According to PET-OMat-S (machine-learned potential), NaLiPd6 [C2/m] (+2% biaxial strain in the (001) plane, other dimensions held) has an energy relative to the unstrained cell of 8.647 meV/atom and a mean in-plane stress, positive in tension of 4.260 GPa.
At the MACE-MPA-0 (machine-learned potential) level, Ce1 H6 La1 [R-3m, #166] shows an elastic constant C44 of 38.88 GPa.